formula, symmetry, system, functional, remark, transverse orbital magnetoresistance Δρ/ρ at Bλ = 100 T nm (averaged over three axes) [%], transverse orbital magnetoresistance Δρ/ρ at Bλ = 1000 T nm (averaged over three axes) [%], "longitudinal Lorentz-force magnetoresistance Δρ/ρ_0 (three-axis mean, B × mean free path = 100 T nm) [%]", "longitudinal Lorentz-force magnetoresistance Δρ/ρ_0 (three-axis mean, B × mean free path = 1000 T nm) [%]"
orthorhombic Mg2Ru5B4, Pbam, "r²SCAN geometry, c < a < b setting", PBEsol + Boltzmann transport with a constant mean free path, not checked against measurements, 3.0, 53, 0.91, 15
Rh2MoO6, P42/mnm, r2SCAN structure, r²SCAN + Boltzmann transport with a constant mean free path, "not checked against measurements; it has a gap, or nearly one, in some functional, so may be no metal", 0.77, 46, 0.13, 4.8
orthorhombic NbRuB, Pmma, "r2SCAN-relaxed structure, b < c < a", r²SCAN+SOC + Boltzmann transport with a constant mean free path, not checked against measurements, 1.9, 58, 0.59, 9.9
LaGa6, P4/nbm, r2SCAN structure, PBEsol + Boltzmann transport with a constant mean free path, not checked against measurements, 4.1, 99, 0.52, 7.2
AlB2-type ScB2, P6/mmm, r2SCAN structure, r²SCAN + Boltzmann transport with a constant mean free path, not checked against measurements, 0.32, 17, 0.10, 6.4
tetragonal HgCd2, I4/mmm, crystal structure from r2SCAN, HSE06 + Boltzmann transport with a constant mean free path, not checked against measurements, 2.3, 46, 1.7, 24
TaReSi, Ima2, "r2SCAN structure, axes c < a < b", PBEsol + Boltzmann transport with a constant mean free path, not checked against measurements, 1.7, 58, 0.46, 9.5
rock-salt LaTe, Fm-3m, crystal structure from r2SCAN, LAK + Boltzmann transport with a constant mean free path, "not checked against measurements; without dispersion, so weakly bound layers or chains may lie too far apart", 0.64, 11, 0.42, 2.9